DFT-LDA predicts that the (11-20) surface of GaAlPSb in R3m (8.3 Å film) has a theoretical minimum direct band gap of 1.010 eV.
SevenNet-0 (machine-learned potential) gives Fe2O5Sr3 in Immm a volume per atom of 15.1 A^3/atom.
GGA-PBEsol predicts that RuNiSi2 in P21 has a volume per atom of 12.0 A^3/atom.
r²SCAN predicts that C14 Laves phase BaMg2 (remark: doubtful: it includes the strain energy of another functional's geometry) has a formation enthalpy of -0.07 eV per atom. Experimentally, it has a formation enthalpy of -6.4 kJ/mol, or -0.022 eV/atom (MgZn2 type (C14), 298 K).
GGA-PBE predicts that a neutral vacancy on the As sublattice in Al3As2P in Imm2 (30 atoms per supercell, pure elements as reference) has a formation enthalpy of 4.03 eV.
DFT-LDA predicts that Ga2NP in P-4m2 has a unit cell dimension a of 3.492 Å and a lattice parameter c of 4.918 Å.
PBE+D4+SOC gives an atomically thin sheet of beta-indium monoselenide in P6_3/mmc (2 layers thick) an ionization potential of 5.64 eV.
r2SCAN+rVV10 predicts that the (001) surface plane of α-O4Sr2V in I4/mmm (slab thickness = 12.6 Å) has a WF of 2.01 eV.
HSE predicts that Bi substituting for Se (next to 1 Mo and 2 W) in a sheet of WMoS2Se2 (1 in 12) (remark: doubtful) has a CBM depth below vacuum of 5.48 eV.
SevenNet-l3i5 (machine-learned potential) predicts that substitutional As on the O site in baddeleyite-type NOTa (sublattice concentration 1/8) has a substitution energy E_sub of 7.80 eV.
HSE gives an atomically thin sheet of Cl2I2MnPb in P2/m (2 layers thick) (remark: doubtful: the step to a band edge, which was taken from another method's bands, may not hold here) a CBM depth below vacuum of 3.22 eV.
GGA-PBEsol gives a neutral vacancy on the Ta sublattice in ferroelectric lithium tantalate (40-atom simulation cell) a theoretical widest gap in the density of states around E_F of 2.386 eV and a theoretical highest occupied to lowest unoccupied eigenvalue gap of 0.000 eV. In the lab, undoped LiTaO3 (R3c) shows a band gap of 4.7 eV.
GGA-PBEsol gives ordered Al0.25In0.25Ga0.5Sb0.75As0.25 in Pm a volume per atom of 28.6 A^3/atom.
EAM (force field) gives the (100) surface plane of AlCu in C2/m (slab thickness = 8.6 Å) a surface energy γ of 1.22 J m-2.
GGA-PBEsol predicts that In2GaAsSb2 in Imm2 has a formation enthalpy of 0.00 eV per atom.
GGA-PBEsol gives a neutral vacancy on the In sublattice in ordered MgIn1.5Al0.5O4 in R-3m (28-atom simulation cell) a total spin magnetic moment of the cell of 3 Bohr magnetons and a largest local spin magnetic moment μ_spin of 0.366 Bohr magnetons.
GGA-PBEsol gives the (100) surface plane of GaSb (gallium antimonide) in I-4m2 (slab thickness = 10.9 Å) a surface energy γ of 0.47 J m-2.
GGA-PBEsol gives the (11-20) surface plane of anti-CdCl2-type cesium oxide (slab thickness = 4.1 Å) a surface energy γ of 0.14 J m-2.
r²SCAN gives a neutral Ge-on-V antisite in VWGe2Si2 in Amm2 (36-atom cell) a mean density of states in a window of roughly ±0.4 eV centred on E_F of 0.288 states/eV per atom.
MACE-MPA-0+D3(BJ) (machine-learned potential) predicts that ordered Na0.75Li0.25C in Pmm2 (remark: doubtful: the cell and its end members may not have kept one structure) has a mixing energy relative to LiC and NaC in the Immm structure of 40.71 meV/atom.
GGA-PBEsol predicts that the (010) surface of HfZrNbN3 in Imm2 (4.5 Å film) (remark: doubtful: it includes the strain energy of another functional's geometry) has a surface energy γ of 1.75 J m-2.
rev-vdW-DF2 predicts that BiC2V in P3m1 (remark: doubtful: it includes the strain energy of another functional's geometry) has a formation enthalpy of 0.79 eV per atom.
GGA-PBEsol gives substitutional Co on the Fe site in B4CrFe in P-6m2 (sublattice concentration 1/4) a unit cell dimension a of 2.781 Å, a lattice parameter c of 6.902 Å, a mean distance between the dopant and its 8 nearest neighbours of 2.086 Å and a relative change in volume per atom of 0.226 %.
GGA-PBE gives the (11-20) surface of alpha-CTa2 in P-3m1 (6.2 Å film) a WF of 3.61 eV.